First-principles data

We ran r²SCANh on Ca2YNbO6 [P2_1] and found that its net moment is 0.00 μB per atom.

When antiperovskite Co3SnC is calculated with PBEsol, the volume is 10.9 Å³ per atom.

When CsV2F6 [Imma] is calculated with PBE+U, the energy of formation is -3.20 eV per atom.

We ran r²SCAN on Li2CaGe [Fm-3m] and found that its density is 2.94 g/cm³, its energy above competing phases is 29 meV/atom and its cohesive energy is 2.77 eV/atom.

When Pd2I2BrCl [P1] is calculated with HSE06, the computed least direct gap is 1.75 eV.

We ran PBE on Ti2FeH2 [I4/mmm] and found that its density is 5.37 g/cm³, its energy above competing phases is 52 meV/atom, its cohesive energy is 4.42 eV/atom and its states at Fermi level is 0.24 per eV per atom.

When K5NaS3 [I-4m2] is calculated with HSEsol, the net moment is 0.00 μB per atom.

We ran r²SCAN on CeMnSi2 [Cmcm] and found that its energy of formation is -0.65 eV per atom.

When ThIrH5 [Pmc2_1] is calculated with r²SCAN, the computed band gap is 0.00 eV.

We ran r²SCAN on SrGaSn [P6_3/mmc] and found that its density is 5.38 g/cm³, its energy above competing phases is -23 meV/atom, its cohesive energy is 3.27 eV/atom and its states at Fermi level is 0.17 per eV per atom.

When double perovskite Ba2ScNbO6 is calculated with PBE, the volume is 14.2 Å³ per atom.

When GdScTa2B6 [Amm2] is calculated with r²SCAN, the shear modulus is 166 GPa and the Young's modulus is 390 GPa.